At the r2SCAN ΔSCF on r2SCAN+rVV10 geometries level, a Ti atom (in C9H21O3Ti; bonded to 3 O, and to N of the surface) of the adsorbed product of the step Ti(OiPr)4 → Ti(OiPr)3* + OiPr* on bare (100) face of TiN (adsorbate coverage of 0.86 per nm²) (remark: not checked against measurements; not fully relaxed in its magnetic state; the product may have lower forms; less sure for a transition metal in a compound) shows a core-level Ti 2p3/2 binding-energy shift (relative to Ti bonded to 4 O in gaseous Ti(OiPr)4, after adding the adsorbate-free surface's work function) of -4.88 eV, an initial-state part of the Ti 2p3/2 shift (relative to Ti bonded to 4 O in gaseous Ti(OiPr)4, after adding the adsorbate-free surface's work function) of -1.17 eV and a final-state (screening) part of the Ti 2p3/2 shift (relative to Ti bonded to 4 O in gaseous Ti(OiPr)4, after adding the adsorbate-free surface's work function) of -3.71 eV.
At the r2SCAN ΔSCF on r2SCAN+rVV10 geometries level, a Ti atom (in C12H21O2Ti; bonded to 2 O and 5 C, and to O of the surface) of the adsorbed product of the step O-H* + Ti(C5Me5)(OMe)3 → O-Ti(C5Me5)(OMe)2* + MeOH on hydroxylated (001) surface of anatase TiO2 with 4.7 terminal OH groups per nm² (adsorbate coverage of 0.78 per nm²) (remark: its lab check passed, but had no case like this; the real surface's full reconstruction is left out; the product may have lower forms; less sure for a transition metal in a compound) shows a Ti 2p3/2 binding energy shift relative to the substrate peak of -1.55 eV, an initial-state component of the Ti 2p3/2 binding energy shift with respect to the substrate line of -1.60 eV and a Ti 2p3/2 final-state shift vs. the substrate line of 0.05 eV.